Simulation summary

With rev-vdW-DF2, we obtain for RhH(CO)4 adsorbed on Rh(111) precovered with 7.9 O per nm² (1.01 nm² cell) (remark: a ligand is bound by another atom than usual; the layer rearranges into a higher form than its reference, and a lower one may exist; an adsorbed state may be short-lived; it may split as it lands; the search may have missed a lower arrangement of the layer) an intramolecular Rh–H bond length of the adsorbed species of 1.80 angstrom.